Simulation summary

We ran r²SCAN+rVV10//rev-vdW-DF2 on the reaction Ru(cymene)(chd)* + O* → Ru(cyclo[C(CH(CH3)2)CHCHC(CH2)CHCH])(chd)* + OH* on Ru(0001) (chd: 1,3-cyclohexadiene, cymene: p-cymene) (remark: this method puts whole depositions too far uphill) and found that its surface reaction energy ΔE, each adsorbate in its own cell is -2.34 eV. We ran rev-vdW-DF2 on the reaction MoOCl* → MoO* + Cl* on Mo(321) (remark: this method puts whole depositions too far uphill) and found that its surface reaction energy ΔE, each adsorbate in its own cell is -0.42 eV. We ran HSE06-D3(BJ)//r²SCAN+rVV10 on the reaction O-[C3H9Si]* + Ru(EtCp)(NC4H4) → O-Ru(NC4H4)* + [C3H9Si]EtCp (Ru(EtCp)(NC4H4) = (ethylcyclopentadienyl)(pyrrolyl)ruthenium) at a full inhibitor layer of (dimethylamino)trimethylsilane (bound by SiMe3(NMe2) + H* → SiC3H9* + C2H7N; 0.7 per nm²) on methyl-functionalized amorphous SiO₂ (model of SiOCH) with 2.8 Si-CH₃/nm² and 1.4 OH/nm² (1.45 nm² of surface per supercell) (remark: not checked against measurements; one patch of a glass that a learned potential made; the slab may have a lower form) and found that its reaction energy to the adsorbed products, relative to the separated reactants is 2.32 eV and its energy of the separated products relative to the separated reactants is 3.74 eV. We ran r²SCAN+rVV10//rev-vdW-DF2 on the dissociation step *Rh(CH₂CHCH₂)₂ → *Rh(CH₂CHCH₂) + *CH₂CHCH₂ on the (211) facet of Rh (remark: this method puts whole depositions too far uphill; the slab's lower magnetic state isn't used) and found that its surface reaction energy ΔE, each adsorbate in its own cell is -0.57 eV. We ran HSE06-D3(BJ)//r²SCAN+rVV10 on the reaction [C2H5O]* + HfCl4 → Cl* + [C2H5O]HfCl3 at a full inhibitor layer of ethanol (bound by EtOH + OH* → C2H5O* + H2O; 5.9 per nm²), less one molecule per cell, on a-HfO₂ with a surface OH coverage of 6.7 per nm² (1.19 nm² of surface per supercell) (remark: not checked against measurements; one patch of a glass that a learned potential made; the separated products may be too high) and found that its energy of the separated products relative to the separated reactants is -0.49 eV. When SiHI(ads) → SiI(ads) + H(ads) on hexagonal MoSi₂(101̄1) (Si termination) is calculated with r²SCAN+rVV10//rev-vdW-DF2 (remark: not checked against measurements; the surface itself rearranges), the surface reaction energy ΔE, each adsorbate in its own cell is -0.52 eV. We ran r²SCAN+rVV10//rev-vdW-DF2 on the reaction CCN* → C2* + N* on Al-terminated Al3Ti(110) (remark: not checked against measurements) and found that its surface reaction energy ΔE, each adsorbate in its own cell is 0.31 eV.